r²SCAN gives the (102) Mo3V surface (space group No. 123) a γ_surf of 3.0 J/m2.
r²SCAN gives InCsO2 (space group No. 15) a magnetic moment per atom of 0.0 μB/atom.